Compound  Symmetry  System  Method  Computed band gap Eg [eV]
cesium iridium selenide CsIrSe2  P63/mmc, No. 194  fixed CsIrS2 cell  WC  0.97